Simulation summary

[PBEsol] MoW2 (P-3m1, no. 164), ε_biax = +3% in the (0001) plane (remark: without LO-TO splitting): highest phonon wavenumber at q = 0 (without LO–TO splitting) = 205 1/cm
[PBEsol] AlCuRh (P3m1, no. 156), at 9 GPa: density of states within about 0.2 eV of the Fermi energy = 0.431 states/eV per atom, mean Fermi speed = 5.746 10⁵ m/s